Computed values

diamond-cubic germanium (No. 227), P–P defect pair (PGe–PGe), overall spin moment 0 μB when the defect charge is +2, 1 μB when it is +1 by HSE06 (remark: the pair isn't bound at some charges) -> total mass-weighted distortion ΔQ (+2/+1) 3.58 amu^½ Å, max. atomic displacement, +2/+1 0.20 Å
amorphous mixed oxide of indium, gallium and zinc in the atomic proportions 1:3:6, O atom (bonded to 2 Ga and 1 Zn; 3.78 Å from the defect) at an O vacancy holding one H (charge +1; as H on metal; the missing O was bonded to 1 In, 1 Ga and 2 Zn; nearest metals Zn at 1.9 Å, Zn at 2.0 Å, Ga at 2.4 Å, In at 2.4 Å and Zn at 2.9 Å) by LAK on r2SCAN geometries (remark: such values missed their lab check; a learned potential made the glass) -> ¹⁷O NMR quadrupolar coupling parameter C_Q 5.43 MHz